Calculated properties

Within DFT-PBEsol, Ba1 F1 Sc1 Si1 (#129) is found to have a bulk modulus of 44 GPa.
Within hybrid DFT (HSE06), a freestanding sheet of Al1 Cl6 Sc1 is found to have an ionization potential of 9.0 eV.
Within hybrid DFT (HSE06), Ag8 Hf1 Zr1 (#12) (+2.4% uniaxial deformation along [100]) is found to have a volume of 18 Å³/atom.
Within OFR2, Cu1 In1 O6 Sn2 (#146) (+2% uniaxial deformation along [11-20]) (remark: doubtful: the average over energy may be far from the value at the Fermi level itself, and can even change the other way) is found to have a density of states within about 0.2 eV of the Fermi level of 0.674 states/eV per atom.
Within PET-OMat-S (machine-learned potential), Co5 Cu3 (#166) (+1.5% isotropic strain within the (0001) plane) is found to have an energy relative to the unstrained cell of 5.622 meV/atom and a mean in-plane stress, positive in tension of 5.175 GPa.
Sn2Ge3Se2Te3 (R-3m) was studied in DFT (r2SCAN), where its formation energy equals -0.1 eV/atom.
Li4Tl2Al2Se3S5 (P1) was studied in DFT-PBEsol, where its formation energy equals -0.9 eV/atom.
Within DFT-PBEsol, Co1 Ni5 Pd3 Pt1 (#6) is found to have a density of states within about 0.2 eV of the Fermi level of 1.391 states/eV per atom, a spin polarisation near the Fermi level of -68.61 % and a largest spin moment on one atom of 1.969 μB.
Sn5S3Te2 (Immm) was studied in DFT-PBEsol, where its lowest optical phonon at the zone centre (negative if imaginary) equals -80.76 cm⁻¹.
Within BEEF-vdW, NbAg3Zn2 (P4/mmm) is found to have a calculated band gap of 0.0 eV.
Within DFT-PBEsol, Al1 As1 In4 N4 (#160) (+2.4% uniaxial deformation along [0001]) is found to have a calculated band gap of 0.0 eV.
Cu1 F6 Y1 (#166) was studied in hybrid DFT (HSE06), where its largest spin moment on one atom equals 1.211 μB.
Within PBEsol+D3(BJ), RbMgBiCl6 (P312) (at 4.5 GPa) is found to have a calculated smallest direct gap of 3.704 eV.
Mo1 Nb1 Se4 (#6) was studied in DFT (r2SCAN), where its density of states within about 0.2 eV of the Fermi level equals 0.522 states/eV per atom.
Ba1 Cd1 Pt1 (#129) was studied in SOGGA, where its elastic constant C44 equals 24.44 GPa, its Poisson's ratio (Hill average) equals 0.335, its longitudinal speed of sound in a polycrystal equals 2.813 km/s, its transverse speed of sound in a polycrystal equals 1.402 km/s and its elastic Debye temperature equals 158.7 K.
Within DFT (LDA), Ba1 Rh3 Zn2 (#191) ((0001)-plane biaxial strain: -3.6%, cell clamped out of plane) (remark: doubtful: the average over energy may be far from the value at the Fermi level itself, and can even change the other way) is found to have a density of states within about 0.2 eV of the Fermi level of 0.997 states/eV per atom.
MgCoIrSn (F-43m) (+3% biaxial strain in the (110) plane) was studied in WC, where its magnetic moment equals 0.1 μB/atom.
Within optB88-vdW, LiNbO3-type TiFeO3 is found to have a density of states within about 0.2 eV of the Fermi level of 0.535 states/eV per atom, a spin polarisation near the Fermi level of -100 % and a largest spin moment on one atom of 3.576 μB. Experimentally, TiFeO3 (R-3) has an ordered moment of 4 μB (for Fe, approximate, neutron diffraction).
Ge1 Mg1 O6 Zn4 (#143) was studied in DFT (LDA) (remark: doubtful: it includes the strain energy of another functional's geometry), where its formation energy equals -1.8 eV/atom.
Within DFT-PBEsol, Al1 B4 N5 (#82) is found to have an elastic constant C13 of 198.8 GPa, an elastic constant C33 of 615.7 GPa, an elastic constant C44 of 328.9 GPa, a Poisson's ratio (Hill average) of 0.182, a Vickers hardness (empirical estimate) of 40.56 GPa and a longitudinal speed of sound in a polycrystal of 14.08 km/s.
Within DFT (r2SCAN), Cu4 Lu1 Y1 Zr6 (#107) is found to have a density of 7.306 g/cm³, a mean distance to the nearest neighbour of 2.864 Å, a lattice constant a of 4.599 Å, a lattice constant c of 22.89 Å and a mean distance from the Lu site to its 13 nearest neighbours of 3.226 Å.
Within DFT-PBEsol, Al1 In3 P4 (#166) (+1.5% uniaxial deformation along [0001]) is found to have an energy relative to the unstrained cell of 1.063 meV/atom and a uniaxial stress, positive in tension of 1.223 GPa.
Within hybrid DFT (HSE06), Cd1 Pb1 Se2 (#156) (at 2 GPa) (remark: doubtful) is found to have an electron effective mass of 0.26 m_e.
Within r²SCAN+SOC, Al2 In2 P5 Sb1 (#119) is found to have a volume of 25 Å³/atom.
Within PBEsol+DMFT, Hf2 Se10 Sn1 V2 (#164) is found to have a largest lasting moment of a d shell in the paramagnet of 1.273 μB, a largest instantaneous moment of a d shell of 2.095 μB and a mass enhancement of the quasiparticles of 2.197.
C4H5N3Se (#2) (fixed C4H5N3S cell) was studied in rVV10 (remark: doubtful), where its hole mass (harmonic mean over directions) equals 2.692 m_e.
Within MACE-MPA-0 (machine-learned potential), SnO2 (C2/m) is found to have a formation energy of -1.8 eV/atom. Measurements on SnO2 (rutile, P42/mnm) find a formation enthalpy of -138.8 kcal/mol.
Within MACE-MPA-0 (machine-learned potential), Mg3 Se2 Sn2 Te3 (#12) is found to have a formation energy of -0.7 eV/atom.
Within hybrid DFT (HSE06), Al1 Lu1 Si2 (#164) is found to have a calculated band gap of 0.0 eV.
B4 Mo3 Pt1 (#47) was studied in rSCAN, where its reflectance at 589 nm equals 60.44 %, its refractive index at 589 nm equals 3.188, its extinction coefficient at 589 nm equals 3.833, its refractive index at 193 nm equals 2.115 and its extinction coefficient at 193 nm equals 2.287.
Hf1 Si8 Zr7 (#8) was studied in vdW-DF2 (remark: doubtful: it includes the strain energy of another functional's geometry), where its formation energy equals -0.6 eV/atom.
Al4 Ba1 Pb1 S8 (#89) was studied in GLLB-SC, where its calculated band gap equals 5.4 eV.